Simulation summary

Tl<sub>3</sub>TmU<sub>5</sub>O<sub>18</sub> [P-1] by DFT (r2SCAN) → formation energy from the elements -2.93 eV atom⁻¹
LaTiNbO<sub>6</sub> [Pna2<sub>1</sub>] by r²SCANh → formation energy from the elements -3.42 eV atom⁻¹
LiAuF<sub>2</sub> [R-3m] by DFT (r2SCAN) → formation energy from the elements -1.99 eV atom⁻¹
Li2CdSb [Fm-3m] by DFT (r2SCAN) → formation energy from the elements -0.44 eV atom⁻¹